Simulation summary

Crystal, Space group, System, Theory, Remark, Result
CHfNNb (112̄0), "P3m1, #156", film thickness 6.2 Å, HSE06, -, density of states within about 0.2 eV of the Fermi level 0.404 states/eV per atom
Al₂CuPtTi₂ (112̄0), "P6̄m2, #187", film thickness 6.5 Å, MS-B86bl, -, density of states within about 0.2 eV of the Fermi level 0.986 states/eV per atom
Bi₂NaO₆Ru (001), "P2₁/c, #14", film thickness 16.0 Å, PBEsol, not the ground state; doubtful: two programs disagree under PBEsol, density of states within about 0.2 eV of the Fermi level 0.368 states/eV per atom; spin polarisation near the Fermi level -5.68 %
Nb₃Ti₄ (101), "I4/mmm, #139", film thickness 9.7 Å, r²SCAN+D3(BJ), -, density of states within about 0.2 eV of the Fermi level 1.456 states/eV per atom
ditantalum silicide, "I4/mcm, #140", -, TM, -, density of states within about 0.2 eV of the Fermi level 0.531 states/eV per atom
Ru₂Y₃Zn (110), "P4/mmm, #123", film thickness 9.6 Å, BEEF-vdW, doubtful, density of states within about 0.2 eV of the Fermi level 0.795 states/eV per atom
MoS₂TaTe₂, "Pm, #6", "two-dimensional crystal, 1 monolayer", r²SCAN+rVV10, -, density of states within about 0.2 eV of the Fermi level 0.571 states/eV per atom
Ag₃Hf (100), "P4/nmm, #129", film thickness 9.6 Å, PBEsol, -, density of states within about 0.2 eV of the Fermi level 0.459 states/eV per atom
NbO₄W (110), "I4₁md, #109", film thickness 4.9 Å, r2SCAN, -, density of states within about 0.2 eV of the Fermi level 0.139 states/eV per atom
Hf2ZrCo3, P4/mmm, -, PBEsol, -, density of states within about 0.2 eV of the Fermi level 1.077 states/eV per atom; spin polarisation near the Fermi level -14.76 %; shear modulus (Hill average) 43.92 GPa; Young's modulus (Hill average) 120.3 GPa; elastic constant C11 200.2 GPa; elastic constant C12 109.5 GPa
BaCoLa₂ (112̄0), "P3̄m1, #164", film thickness 4.1 Å, r2SCAN, -, density of states within about 0.2 eV of the Fermi level 1.440 states/eV per atom
PdAu2Sn2Sb2, C2/m, "(110) surface, 7.9 Å film", PBEsol, -, density of states within about 0.2 eV of the Fermi level 0.382 states/eV per atom